Simulation summary

| Formula | System | Functional | Remark | Segregation energy from the seventh atomic layer to the third atomic layer (negative if favourable) [eV] | Segregation energy from the seventh atomic layer to the fifth atomic layer (negative if favourable) [eV] |
|---|---|---|---|---|---|
| clean (2×4)-reconstructed (001) surface of GaP with mixed dimers | neutral C atom on P's site, 2.36 nm² surface cell | rev-vdW-DF2//r2SCAN+rVV10 | r2SCAN+rVV10 missed its lab check | 0.08 | -0.08 |
| clean (2×4)-reconstructed (001) surface of InP with mixed dimers | neutral C atom on P's site, 2.77 nm² surface cell | RPBE//r2SCAN+rVV10 | r2SCAN+rVV10 missed its lab check; a carrier lies partly on the slab's underside | -0.13 | -0.13 |